DFT results

compound  symmetry  case  theory  remark  result
rhombohedral double perovskite TaBiBa₂O₆  -  point defect Y_Ta, 1 in 4  r2SCAN+D3(BJ)-ATM  -  largest local spin magnetic moment μ_spin 0.188 μB
Ag₄YLa₅  P4/mmm, no. 123  (101) surface plane, 11.0 Å film  r2SCAN meta-GGA  -  nearest-neighbor distance averaged over all atoms 3.201 Å; extent of the slab's atomic coordinates along the surface normal 9.685 Å; smallest interatomic separation 3.101 Å
Pd₂NiPt₃Ca₃Ge₆  F222, no. 22  -  HSE06 hybrid DFT  -  calculated band gap 0.00 eV
Bi₃La  I4/mmm, no. 139  (100) surface plane, 4.7 Å film  r2SCAN+SOC  -  workfunction 3.54 eV
K2PbO2  P-1  F substituting for O (site 1 of 4), 1 in 16  r2SCAN meta-GGA  -  net spin magnetisation per cell 1 μB
In2Ga3AlP4Sb2  Cm  -  r2SCAN+D4  doubtful: the gap is so narrow that the bands may be crossed or inverted  calculated band gap 0.14 eV
Y₈As₄PSe₃  R-3m, no. 166  point defect Asᵢ⁰, 32-atom cell  DFT (PBEsol)  -  average DOS within approximately ±0.4 eV of the Fermi level 0.291 states/eV per atom
Cd₃PbSSe₃  Pmm2, no. 25  -  AM05  doubtful: it includes the strain energy of another functional's geometry  heat of formation -0.48 eV atom⁻¹